Task: estimate the vdW-DF2 result for Li₂InAlSe₂S₂ [C2].
Answer: mixing enthalpy with respect to I4̄ Li₂InAlSe₄ and I4̄ Li₂InAlS₄ 5.417 meV atom⁻¹